Computed values

PBEsol run on Al2AgRuTi2 [P-6m2] (remark: without LO-TO splitting) finished: highest-frequency Γ mode without LO–TO splitting = 339 cm^-1
r2SCAN+SOC run on BaSr2CaTe4 [P2/m], +1% biaxial strain in the (100) plane, other dimensions held finished: strain energy = 1.852 meV atom⁻¹, ⟨σ∥⟩ (tension positive) = 0.764 GPa
r2SCAN run on CaMgO2 [R-3m], biaxial ε∥ = -1.6%, (0001) plane finished: calculated band gap = 4.96 eV
PBEsol run on NaMgSb [P4/nmm] finished: lowest zone-center optical phonon frequency (negative if imaginary) = 75.43 cm^-1, average κL at 300 K = 2.285 W/(m K), 300 K lattice thermal conductivity (LTC) transverse to the c axis = 2.670 W/(m K), lattice thermal conductivity parallel to c (300 K) = 1.516 W/(m K), lattice thermal conductivity (κxx + κyy + κzz)/3 at 300 K with one isotope per element = 2.348 W/(m K)
r2SCAN run on LaAuAl [Imm2] finished: electron-phonon interaction constant lambda = 0.311, electronic mean free path at T = 300 K = 6.294 nm
HSE06 run on AgCu5Pt2 [I4/mmm] finished: enthalpy of formation = -0.12 eV per atom
HSEsol run on GaCo2Ge [Fm-3m] finished: net spin moment = 0.44 μB/atom
evGW@r2SCAN run on Mg2AsN3 [Cmc21] finished: calculated band gap = 5.00 eV
HSE06 run on TiHf3C2N2 [P4/mmm] finished: average DOS within approximately ±0.2 eV of the Fermi level = 0.206 states/eV per atom
PBEsol run on ScInLi2Se3S [P1] finished: directional harmonic mean hole mass ⟨1/mh*⟩⁻¹ = 1.089 m0, G_VRH = 10.36 GPa, VRH-averaged elastic modulus E = 28.20 GPa, Poisson's ratio (Hill) = 0.361, polycrystalline longitudinal sound velocity = 3.597 km s⁻¹
r2SCAN run on KCl3 [R-3m] finished: lowest zone-center optical phonon frequency (negative if imaginary) = 72.18 cm^-1
r2SCAN run on Ta3NaLi2O9 [P-3m1] finished: density ρ = 6.533 g cm⁻³, mean NN distance = 2.038 Å, lattice parameter a = 5.541 Å, c-axis length = 6.919 Å, ⟨d⟩ from the Li site to its 12 NNs = 2.750 Å